DFT results

Calculations on hexagonal SrRh$_{6}$SiP$_{3}$ (P$\bar{6}$m2) with r²SCAN yield a distance between the nearest rhodium and phosphorus atoms of 2.39 Å, a distance between the nearest rhodium and silicon atoms of 2.46 Å and a distance between the nearest strontium and phosphorus atoms of 2.99 Å.